First-principles data

Task: estimate the BLYP result for a (11-20)-oriented surface of Pd2 Pt3 Zn4 [P-3m1] (4.3-Å-thick slab).
Answer: density of electronic states g(E) within roughly 0.2 eV on either side of the Fermi level 0.390 states/eV per atom

Q: What does HISS give for a (110)-oriented surface of monoclinic Pt3Si (4.5-Å-thick slab)?
A: The density of electronic states g(E) within roughly 0.2 eV on either side of the Fermi level is 0.328 states/eV per atom.

Task: estimate the HSE06 result for a (110)-oriented surface of Co1 Mg1 Sc2 [P4/mmm] (4.4-Å-thick slab).
Answer: density of electronic states g(E) within roughly 0.2 eV on either side of the Fermi level 0.329 states/eV per atom and maximum local spin moment 1.601 μB

Task: estimate the HSE06 result for a (100)-oriented surface of Al1 Ti4 [Imma] (6.6-Å-thick slab).
Answer: density of electronic states g(E) within roughly 0.2 eV on either side of the Fermi level 0.839 states/eV per atom

Q: What does vdW-DF-cx give for Al1 Mo1 [P4/nmm]?
A: The density of electronic states g(E) within roughly 0.2 eV on either side of the Fermi level is 0.482 states/eV per atom and the average electron speed at the Fermi level is 4.244 10⁵ m/s.

Task: estimate the PBEsol result for a (010)-oriented surface of Ru1 Ta1 Ti4 [C2/m] (11.1-Å-thick slab).
Answer: density of electronic states g(E) within roughly 0.2 eV on either side of the Fermi level 1.307 states/eV per atom

Q: What does PBEsol give for a (110) thin film of Ga1 O1 Sc3 (ca. 13 Å thick, in the ordered crystal's own setting, outermost Sc sites occupied by Y)?
A: The density of electronic states g(E) within roughly 0.2 eV on either side of the Fermi level is 0.815 states/eV per atom.

Task: estimate the r²SCAN result for a (10-10)-oriented surface of Pd1 Si1 Zr1 [P-62m] (5.7-Å-thick slab).
Answer: density of electronic states g(E) within roughly 0.2 eV on either side of the Fermi level 0.867 states/eV per atom